First-principles data

formula; symmetry; case; theory; remark; result
2H-AlN; -; vacancy–H complex (V_Al–Hᵢ), charge +1, spin 3/2, about Cs symmetry, nucleus: N with 3 Al at 1.88 to 1.90 Å, with the most spin, mean of 3 alike; DD-PBE0 on HSE06 geometries; "a state with opposed spins is lower; the ground state is unsure"; "¹⁴N isotropic hyperfine coupling constant 8.07 MHz; nitrogen-14 anisotropic hyperfine parameter (A∥ − a)/2 12.5 MHz; quadrupolar coupling constant CQ for nitrogen-14 5.77 MHz; spin-up minus spin-down electron count in the atom's Voronoi cell 0.831 electrons"
monoclinic HfO₂; -; N–Si complex (NO–SiHf), charge 0, spin 1/2, on the O site with 4 Hf at a mean 2.20 Å, about C1 symmetry, nucleus: N with 1 Si at 1.77 Å and 3 Hf at 2.38 to 2.78 Å, part of the defect and with the most spin; r²SCAN on HSE06 geometries; "this charge is never the stable one; in a test radical the isotropic part was over 25% off the all-electron value"; "¹⁴N isotropic hyperfine coupling constant 48.5 MHz; nitrogen-14 anisotropic hyperfine parameter (A∥ − a)/2 35.3 MHz"
beta-Si₃N₄; P6₃/m; Pt dopant on a Si site (PtSi), charge -3, spin 1/2, about C1 symmetry, nucleus: N with 2 Si at 1.66 to 1.67 Å and 1 Pt at 2.16 Å, 2.16 Å from the atom with the most spin; DFT-HSE06; -; "¹⁴N isotropic hyperfine coupling constant 63.3 MHz; nitrogen-14 anisotropic hyperfine parameter (A∥ − a)/2 8.63 MHz; quadrupolar coupling constant CQ for nitrogen-14 -2.50 MHz; asymmetry parameter of the electric-field-gradient (EFG) tensor 0.46; spin-up minus spin-down electron count in the atom's Voronoi cell 0.180 electrons; s-projected spin magnetization within the atom's PAW sphere 0.023 electrons"
wurtzite GaN; P6₃mc; B–N complex (B_Ga–Nᵢ), charge 0, spin 1/2, about Cs symmetry, nucleus: N with 1 N at 1.35 Å, 1 B at 1.50 Å and 1 Ga at 2.17 Å, part of the defect and with the most spin; PBEsol on HSE06 geometries; -; "¹⁴N isotropic hyperfine coupling constant 16.3 MHz; nitrogen-14 anisotropic hyperfine parameter (A∥ − a)/2 29.1 MHz; quadrupolar coupling constant CQ for nitrogen-14 -4.08 MHz; spin-up minus spin-down electron count in the atom's Voronoi cell 0.552 electrons"